Computed values

Calculations on AuAgMg₂Sb₂ [No. 115] with PET-OMAD-S (machine-learned potential) yield a Voigt–Reuss–Hill shear modulus of 18.26 GPa, a Hill Young's modulus E_H of 50.13 GPa, a maximum phonon frequency at Γ (simulation cell) of 210.9 cm-1, a mixing energy relative to MgAgSb and MgAuSb in the F4̄3m structure of 4.926 meV/atom, a Poisson's ratio (Voigt–Reuss–Hill average) of 0.373 and a longitudinal acoustic velocity (polycrystalline average) of 3.504 km s⁻¹. With DFT-PBEsol, we obtain for GaAlN2 [P4/mmm] (-2.4% biaxial strain in the (001) plane) a Voigt–Reuss–Hill shear modulus of 202.1 GPa, a Hill Young's modulus E_H of 487.2 GPa, a C11 of 660.8 GPa, a C12 of 80.34 GPa and a C13 of 174.6 GPa. With DFT-PBEsol, we obtain for defect chalcopyrite zinc gallium telluride a Voigt–Reuss–Hill shear modulus of 21.56 GPa, a Hill Young's modulus E_H of 53.63 GPa, a C11 of 52.70 GPa, a C12 of 24.13 GPa and a C13 of 26.32 GPa. With MACE-MPA-0 (machine-learned potential), we obtain for WHfN [No. 156] a Voigt–Reuss–Hill shear modulus of 57.37 GPa, a Hill Young's modulus E_H of 158.4 GPa, a C11 of 329.6 GPa, a C12 of 136.3 GPa, a C13 of 171.4 GPa and a C33 of 389.5 GPa. Calculations on AlGa₂Sb₃ [No. 119] with PET-OMAD-S (machine-learned potential) yield a Voigt–Reuss–Hill shear modulus of 27.29 GPa, a Hill Young's modulus E_H of 68.91 GPa, a C11 of 90.12 GPa, a C12 of 18.59 GPa, a C13 of 36.28 GPa and a C33 of 72.71 GPa. With MACE-MPA-0 (machine-learned potential), we obtain for Al₂TaTi [No. 123] a Voigt–Reuss–Hill shear modulus of 65.37 GPa, a Hill Young's modulus E_H of 171.6 GPa, a C11 of 285.3 GPa, a C12 of 73.42 GPa, a C13 of 113.7 GPa and a C33 of 204.3 GPa. Calculations on ZnBeS₂ [No. 156] (+1.5% (0001) biaxial strain) with DFT-PBEsol yield a Voigt–Reuss–Hill shear modulus of 43.18 GPa, a Hill Young's modulus E_H of 109.5 GPa, a C11 of 131.8 GPa, a C12 of 50.33 GPa and a C13 of 41.87 GPa. With DFT-PBEsol, we obtain for AlInSc₂N₄ [No. 166] a Voigt–Reuss–Hill shear modulus of 123.7 GPa, a Hill Young's modulus E_H of 311.0 GPa, a C11 of 407.6 GPa, a C12 of 134.2 GPa and a C13 of 102.9 GPa. Calculations on ordered Hf₀.₅Ti₀.₅B₂ [No. 47] with PET-OMAD-S (machine-learned potential) yield a Voigt–Reuss–Hill shear modulus of 222.1 GPa, a Hill Young's modulus E_H of 506.4 GPa, a maximum phonon frequency at Γ (simulation cell) of 883.1 cm-1, a mixing energy relative to TiB₂ and HfB₂ in the P6/mmm structure of 21.76 meV/atom, a Poisson's ratio (Voigt–Reuss–Hill average) of 0.140 and a longitudinal acoustic velocity (polycrystalline average) of 8.050 km s⁻¹. Calculations on ordered BeTe₀.₇₅S₀.₂₅ [No. 215] with DFT-PBEsol yield a Voigt–Reuss–Hill shear modulus of 45.12 GPa, a Hill Young's modulus E_H of 110.5 GPa, a maximum phonon frequency at Γ (simulation cell) of 567.3 cm-1, a mixing energy relative to BeTe and BeS in the F4̄3m structure of 65.98 meV/atom, a Poisson's ratio (Voigt–Reuss–Hill average) of 0.224 and a longitudinal acoustic velocity (polycrystalline average) of 5.201 km s⁻¹. Calculations on tungsten phosphide (WP) [No. 187] with PET-OMAD-S (machine-learned potential) yield a Voigt–Reuss–Hill shear modulus of 124.5 GPa, a Hill Young's modulus E_H of 319.2 GPa, a C11 of 331.1 GPa, a C12 of 138.6 GPa, a C13 of 217.5 GPa and a C33 of 481.9 GPa. With PET-OMAD-S (machine-learned potential), we obtain for InPd₂Y [No. 225] a Voigt–Reuss–Hill shear modulus of 30.97 GPa, a Hill Young's modulus E_H of 85.02 GPa, a C11 of 140.1 GPa, a C12 of 96.65 GPa, a C44 of 39.28 GPa and a Poisson's ratio (Voigt–Reuss–Hill average) of 0.372.